First-principles data

Compound; Symmetry; System; Theory; Result
WSi₂; C222; -; Boltzmann transport with scattering in proportion to the density of states (r2SCAN's bands fitted to HSE06's, with spin-orbit coupling); "S (undoped, T = 600 K, τ⁻¹ ∝ DOS) -27 μV/K; Seebeck coefficient at 600 K and an electron concentration of 10²⁰ cm⁻³ with a scattering rate proportional to the density of states -34 μV/K; thermoelectric power for 10²⁰ holes/cm³ at 600 K in the DOS scattering model -10 μV/K"
Ge2SeS; P21/m; -; HSE06; "minimum vertical separation between the two lowest conduction bands near the CBM (HSE06, up to 5 eV) 0.58 eV; lightest in-plane electron effective mass (HSE06) 1.07 m_0; anisotropy factor m*_heavy/m*_light of electrons moving parallel to the layers at the HSE06 level 1.6"
ScAl₃Se₆; P3̄1c; -; a learned potential, Reuss's bound at 300 K, on a structure that the potential relaxed and DFT didn't; Reuss bulk modulus at 300 K from a machine-learning interatomic potential 13.3 GPa
Bi₄Sc₂In₆Ga₄O₂₁; Cm; -; r2SCAN; "energy width ΔE of the transparent range above the lowest plasmon resonance 0.16 eV; photon-energy span of the hyperbolic band 0.75 eV; C* 21; CIELAB lightness 49; a* -21; CIE 1976 colour parameter b* -3"
CaMgP₂Se₆; R3; -; r2SCAN+rVV10; highest directional κ_L at 300 K (r2SCAN+vdW) 4.3 W/m·K
SiSF₈; R3m; -; BSE on r2SCAN; "S K-edge linear dichroism 2.12 Mb; BSE core-exciton binding energy of the first S K-edge peak 8.0 eV"
NaNbO₂F₂; P2₁; -; r2SCANh; low-frequency dielectric constant 24
(0001)-oriented Ti₂CoRu₂IrAl₂ surface; R3m; without spin polarization; PBEsol; surface energy 3.2 J/m^2